Calculated properties

| Formula | Case | Functional | Remark | E_seg, 6th atomic layer → surface-layer 3-fold site, negative if favorable [eV] | ΔE_seg from layer 6 to layer 3, negative when the atom prefers layer 3 [eV] |
|---|---|---|---|---|---|
| clean Ge(111) 2×2 surface with Ge adatoms | neutral N atom on Ge's site, surface cell area 1.66 nm² | HSE06-D3(BJ)//r2SCAN+rVV10 | r2SCAN+rVV10 missed its lab check; may include the trapping of the dopant's carrier | -1.73 | -0.91 |